First-principles data

Crystal; Space group; System; Method; Remark; Result
Na on W's site in amorphous Ni55W45; -; mean over sites; RPBE on r2SCAN geometries; "not checked against measurements; a learned potential made the glass; only 1 site gave a value"; formation energy of the substitutional atom, bulk Na and W references 2.64 eV
gaseous La(OH)(OEt)2; -; name: diethoxo(hydroxo)lanthanum; ωB97X-D3(BJ); -; "Hirshfeld atomic charge of La 1.05 e; hydroxo ligand Hirshfeld charge q(OH) -0.36 e; Hirshfeld charge on each OC2H5 ligand -0.34 e"
initially bare tetragonal SrTiO3(001), TiO2-ended, after replacing 7.4 O per nm² by S; -; 1.21 nm² cell; r2SCAN+rVV10; a rebuilt layer, which a real surface needn't reach; vacuum-level shift ΔE_vac from the unmodified surface, with the slab-interior potential as reference 1.22 eV
the aqueous cleavage of the Ga-O bond of Ga(OH)2(H2O)-OIn(OH)2(H2O) (a cluster model of an oxide of In, Ga, Zn or Sn, such as IGZO or ITO) by F⁻; -; 3 further explicit waters, etchant at 1 mol/L, a path on which the metal first binds the new group; LC-ωPBE-D3(BJ)/SMD//B3LYP-D4; "this method missed its lab check; includes the metal's uptake of water; the metal may hold too few waters; forms with a further bridge, which can be much lower, were left out"; "G(reactant complex) − G(separated reactants) at 25 °C -25.3 kJ/mol; G(TS1) − G(separated reactants) for Ga–F formation at 25 °C 0.2 kJ/mol; Gibbs free energy change from the separated reactants to the bond-intact intermediate bearing a new non-water ligand on the metal center at 25 °C -18.9 kJ/mol; G(TS2) − G(separated reactants) for the Ga–O bond-breaking step at 25 °C 4.6 kJ/mol"
carbon at an interstitial site near the interface of nitrided SiO2 with the polar basal faces of 4H-SiC; -; 5.6 Å into the amorphous SiO2 from interface 2, the C face, (000-1), of 4H-SiC against nitrided SiO2, bonded to 2 O + 1 Si at charge +2, bonded to 1 O + 2 Si at charge -2; DFT-HSE06; "one site in one model; a metastable level; not converged with the cell's size; this method missed its lab check"; "Franck–Condon level for +2 → +1 above the valence band top of 4H-SiC 2.85 eV; ionic relaxation energy in charge state +1 after a vertical transition from charge state +2 1.53 eV; mass-weighted displacement ΔQ between charge states +2 and +1 3.3 amu^½ Å"
non-crystalline Ga-Zn oxide of metal composition Ga:Zn = 2:1; -; "Ga atom (neighbours O at 1.87, 1.88 and 1.93 Å; nearest metal Zn at 2.83 Å; 1.86 Å from the defect) with the most spin in its sphere at an O vacancy (charge +1; the missing O was bonded to 2 Ga and 1 Zn; nearest metals Ga at 1.9 Å, Zn at 2.2 Å, Ga at 2.7 Å, Ga at 3.1 Å and Ga at 3.3 Å)"; LAK on r2SCAN geometries; "not checked against measurements; a learned potential made the glass; the isotropic part lacks core polarization; this form is never the stable one in HSE06"; "Ga-69 isotropic HFCC 2989 MHz; principal value of A(⁶⁹Ga) with the smallest magnitude 2915 MHz; intermediate-magnitude principal value of the ⁶⁹Ga hyperfine tensor 2917 MHz; largest-magnitude principal value of the ⁶⁹Ga hyperfine tensor 3134 MHz"
rutile SnO2; #136; Zn–H complex (Zn_Sn–H_i), charge 0, spin 1/2, about C1 symmetry, nucleus: Sn with 6 O at 1.99 to 2.16 Å, 2.16 Å from the atom with the most spin; DFT-HSE06; the isotropic part lacks core polarization; "smallest-magnitude ¹¹⁹Sn A-tensor principal component 119 MHz; intermediate-magnitude principal value of the ¹¹⁹Sn hyperfine tensor 124 MHz; principal ¹¹⁹Sn hyperfine coupling constant of largest magnitude 141 MHz"
amorphous In-Ga oxide (In:Ga = 1:5); -; "O atom (neighbours Ga at 1.90 Å (which has 4 O), Ga at 1.97 Å (3 O), In at 2.12 Å (6 O); 2.34 Å from the defect) at an O vacancy with one H 2.9 Å away (charge -1; as H on metal; the missing O was bonded to 4 Ga; the metals nearest to the vacant site are Ga at 1.4 Å, Ga at 1.5 Å, Ga at 2.4 Å, Ga at 3.5 Å and Ga at 3.8 Å)"; HSE06 ΔSCF on r2SCAN geometries; "not checked against measurements; a learned potential made the glass; metals trap two of the electrons, and in HSE06 such forms are almost never as stable as charge +1; without the cell's charged background, about 0.2 eV higher per unit of positive charge"; O 1s XPS binding energy shift vs. the mean over O atoms in the defect-free film -0.98 eV
Mo(110) (clean); -; "band of the bend of SiH bonded to four Mo (the higher in wavenumber of 2 such; one mode per cell) at the reacting site before the step SiH2* → SiH* + H* (earlier: SiH4 dissociates at its bond to H, then the fragment gives H to the face), 1.1 nm² cell"; rev-vdW-DF2; such values missed their lab check in r2SCAN+rVV10; harmonic frequency 571 cm^-1
non-crystalline In-Ga oxide of metal composition In:Ga = 2:1; -; O atom (bonded to 3 In and 1 Ga at 1.89 to 2.46 Å), defect-free, quenched sample 5; LAK on r2SCAN geometries; "such values missed their lab check; a learned potential made the glass"; ¹⁷O quadrupole coupling C_Q (eQV_zz/h) 1.36 MHz
α-cristobalite SiO2(101) with a single-silanol density of 4.9 nm⁻²; -; "band of the Hf-O stretch of OH bonded to Hf (the 3rd highest in wavenumber of 3 such; 2 modes per cell) at the reacting site after the step O-HfCl(OH)2* + H2O → O-Hf(OH)3* + HCl (earlier: HfCl4 binds at O-H and loses Cl as HCl, then H2O replaces the grafted group's Cl with OH, releasing HCl (twice)), 1.6 nm² cell"; DFT-PBEsol; "such values missed their lab check in r2SCAN+rVV10; the product may have lower forms; less sure, as it couples to atoms that were held"; harmonic band position averaged over modes with intensities as weights 539 cm^-1
clean Si(001)-2×1; -; reaction Si3H8(g) → SiH(SiH3)2* + H* (dissociative adsorption) at facing atoms of two dimer rows (bare Si and bare Si), 2.36 nm² cell; rev-vdW-DF2//r2SCAN+rVV10; not checked against measurements; reactant adsorption energy (negative if bound) -0.84 eV
LaAlO3 in the amorphous state; -; reaction La-O + H2 → La-H + H-O of one molecule with one La-O bond, lowest found in a search over such bonds; rev-vdW-DF2 on r2SCAN+rVV10 geometries; "the same calculation in r2SCAN+rVV10 missed its lab check on reaction energies; a learned potential made the glass; the search is unsure in glasses with a metal; the attacked bond doesn't fully break"; product-state energy with the free molecule plus empty glass as the zero of energy (negative = more stable) -0.03 eV
W(110) (clean surface); -; C atom (bonded to H and 2 C, and to W of the surface) of intact adsorbed HfCp(NMe2)3, coverage 0.88 per nm²; PBEsol ΔSCF on r2SCAN+rVV10 geometries; "not checked against measurements; partly dissociated, with a bond stretched by over 18%"; core-level C 1s binding-energy shift (relative to C bonded to H, 2 C and Hf in gaseous HfCp(NMe2)3, after adding the adsorbate-free surface's work function) -0.76 eV
a-InGaZnO4 terminated by OH at an areal density of 6.9 nm⁻²; -; band of the N-H stretch of hydrogen-bonded NH bonded to C and Si (one mode per cell) at the reacting site before the step O-H* + O-SiH2(NHtBu)* → (O)2SiH2* + tBuNH2 (earlier: SiH2(NHtBu)2 binds at O-H and loses NHtBu as tBuNH2), 1.2 nm² cell; r2SCAN+rVV10; one small patch, and a learned potential made the glass; "mean bond distance of the stretching bonds 1.025 Å; interatomic force constant along the bond axis, from the Cartesian Hessian 36.6 eV/Å²; H···O H-bond distance 2.00 Å"
the reaction Ni(PF3)4(g) + SiH3Cl(g) → NiSi(s) + 4 PF3(g) + H2(g) + HCl(g); -; -; optB88-vdW//rev-vdW-DF2; this method missed its lab check, putting depositions too far uphill; "reaction energy (electronic) 1.65 eV; Gibbs reaction energy at 200 °C, all gases at 1 bar each -1.44 eV; Gibbs reaction energy at 300 °C, all gases at 1 bar each -2.02 eV; Gibbs reaction energy at 400 °C, all gases at 1 bar each -2.59 eV"